Formula  Symmetry  Functional  MLIP-predicted CLTE at T = 300 K, averaged over the three axes [ppm/K]  Grüneisen parameter γ at 300 K (MLIP)  Lattice thermal expansion coefficient (1/a)(da/dT) at 300 K with an ML potential [ppm/K]  α$_{b}$ (300 K, MLIP) [ppm/K]  Linear thermal expansion coefficient α$_{c}$ at 300 K calculated with a machine learning interatomic potential [ppm/K]
MgAl3  Pm-3m  PET-OMat, quasi-harmonic to first order (on a structure that the potential relaxed and DFT didn't)  25.8  2.10  25.8  25.8  25.8
cubic Ce-Mg-Hg compound CeMgHg$_{2}$  Fm$\bar{3}$m  PET-OMat, quasi-harmonic to first order (on a structure that the potential relaxed and DFT didn't)  22.6  1.89  22.6  22.6  22.6